Simulation summary

With HISS + transition-state theory with r2SCAN prefactors, we obtain for hydrogen interstitial (H_i) in a-In-Ga-Zn-O with In:Ga:Zn = 2:1:2 (realization no. 6 of the 161-atom cell) (remark: a learned potential made the glass; the activation energy is too high, to judge by measurements) a log10 of the defect's diffusivity in cm²/s (charge +1, at 100 °C) of -19.8, a log10 of the defect's diffusivity in cm²/s (charge +1, at 200 °C) of -16.0, a log10 of the defect's diffusivity in cm²/s (charge +1, at 300 °C) of -13.5 and a log10 of the defect's diffusivity in cm²/s (charge +1, at 400 °C) of -11.8.